Compound; Space group; Case; Method; Remark; Result
CoNiAs; F-43m; -; HSE03; -; "density of states within about 0.2 eV of the Fermi level 0.453 states/eV per atom; mean Fermi velocity 4.012 10⁵ m/s"
Hf2TaSe6; -; Vac_Se^0 defect in a sheet, 36-atom host supercell, chemical potentials taken from the elemental phases; r²SCAN+SOC; doubtful: it includes the strain energy of another functional's geometry; defect formation energy 3.1 eV
NaMg2InSe4; I-42m; (100) face, 15.6 Å thin film; PBEsol+D3; -; electron affinity 4.2 eV
PtNi6Ge; P-6m2; N_i^0 defect, 24-atom host supercell, chemical potentials taken from the elemental phases; PET-OMat-S (machine-learned potential); -; defect formation energy 0.3 eV
LaZrCu; Cmcm; (001) face, 12.3 Å thin film; SOGGA; -; density of states within about 0.2 eV of the Fermi level 1.183 states/eV per atom
Hf2PdSi2; Immm; (100) face, 5.7 Å thin film; r²SCAN; -; "mean distance to the nearest neighbour 2.533 Å; distance between the film's outermost nuclei 3.887 Å; shortest distance between two atoms 2.352 Å"
ZrCrAlC; P-6m2; -; MACE-MPA-0 (machine-learned potential); -; lowest optical phonon at the zone centre (negative if imaginary) 85.20 cm⁻¹
CdHg5O6; P-1; -; rev-vdW-DF2; doubtful; hole mass (harmonic mean over directions) 1.140 m_e
Fe2CoRu5Ga8; I4/mmm; -; GGA-PBEsol; -; net moment 0.2 μB per atom
In4P3As; R3m; -; HSE; -; calculated band gap 1.0 eV
PdNi4; -; (110) film, ≈9-Å-thick layer, film plane {100} in the underlying cubic frame, outermost Pd exchanged for Fe; HISS; doubtful: the run may have ended in a false, metastable or unconverged electronic or spin state; net moment 1.0 μB per atom
Sr2AlGeP; P21/m; -; HISS; -; calculated band gap 0.9 eV
In5Te2SeS2; R-3m; (11-20) face, 8.3 Å thin film; GGA-PBEsol; -; surface energy 0.3 J/m²
Mg3Cd2Zn3O8; P3m1; Zn_Cd^0 defect (site 1 of 2), simulation box of 64 atoms; PBE0-1/3; -; "calculated widest gap near the Fermi level 3.701 eV; calculated gap between filled and empty levels 3.701 eV"
Fe2AlGe; Fm-3m; Co_Fe defect, on 1 of 16 sublattice sites; SevenNet-l3i5 (machine-learned potential); -; substitution energy -0.2 eV
BaAg2BSe4; I-42m; -; SevenNet-0 (machine-learned potential); without LO-TO splitting; top optical phonon 467 cm⁻¹